Simulation summary

Compound, Case, Method, Remark, ²⁹Si a_iso [MHz], Anisotropic ²⁹Si hyperfine constant b (A∥ = a + 2b) [MHz]
diamond cubic silicon, "nearest-neighbor B_{Si}–Pt_{Si} pair, charge 0, spin 1/2, about C3v symmetry, nucleus: Si with 4 Si at 2.35 to 2.38 Å, 7.83 Å from the atom with the most spin, mean of 3 alike", DD-PBE0 on HSE06 geometries, the isotropic part lacks core polarization, -4.73, -1.31
4H-silicon carbide, "Mn_{Si}, 4H polytype, charge -2, spin 5/2, on the hexagonal site of Si, about C3v symmetry, nucleus: Si with 4 C at 1.82 to 1.90 Å, 3.08 Å from the atom with the most spin, mean of 3 alike", DFT-HSE06, the isotropic part lacks core polarization, -4.93, -0.48
β-silicon nitride, "N_{i}, charge 0, spin 1/2, about Cs symmetry, nucleus: Si with 4 N at 1.72 to 1.74 Å, 4.25 Å from the atom with the most spin, mean of 2 alike", PBEsol on HSE06 geometries, the isotropic part lacks core polarization, -7.82, -0.82
α-quartz silica, "vanadium-for-Si substitution, charge -1, spin 1, about C2 symmetry, nucleus: Si with 4 O at 1.61 to 1.62 Å, 4.39 Å from the atom with the most spin, mean of 2 alike", PBEsol on HSE06 geometries, the isotropic part lacks core polarization, -0.38, -0.18